First-principles data

r²SCAN+rVV10 run on Si0.5Ge0.5(100)-(2×1), with one H on each dimer atom, etch step (*Ge)2(*SiH)Ge• + FNO(g) → (*Ge)2(*SiH)GeF + NO(g) (the dangling bond taking F from FNO), 1.22 nm² cell (remark: one random arrangement of the alloy) finished: length of the new Ge-F bond in the product = 1.77 Å
r²SCAN+rVV10 run on Ge(100)-(2×1):H,SH in which every dimer carries one SH and one H and every SH sits on the same side of the row, etch step (*Ge)2(*GeH)Ge(SH) + HF(g) → (*Ge)2GeF(SH) + *GeH2 (HF breaking the Ge-Ge dimer bond), site Ge, bonds at the start: S 2.26 Å, Ge 2.45 Å, Ge 2.46 Å, Ge 2.50 Å, 1.28 nm² cell finished: length of the new Ge-F bond in the product = 1.78 Å, length of the new Ge-H bond in the product = 1.52 Å